monoclinic CoIrGeSi [P2₁, #4], (100)-oriented surface, d_slab = 4.6 Å by DFT-PBEsol => work function 4.7 eV
Si13C3 [Pm], Sb substituting for Si (site 11 of 13), 3.85% Sb by DFT (r2SCAN) => density of states within about 0.4 eV of the Fermi level 0.131 states/eV per atom
elemental antimony (Sb), (0001)-oriented slab, slab thickness of about 7 Å by LDA+SOC (remark: doubtful) => density of states within about 0.2 eV of the Fermi level 0.112 states/eV per atom
hexagonal InZr₂C [P6₃/mmc, #194], Mg-on-In substitution (Mg_{In}), with 25% magnesium and -3% equibiaxial strain parallel to (0001) in the ordered crystal's frame by DFT-PBEsol => lattice constant a 3.225 Å, lattice constant c 15.39 Å, mean distance from the doped site to its 12 nearest neighbours 3.265 Å, change in volume per atom 1.315 %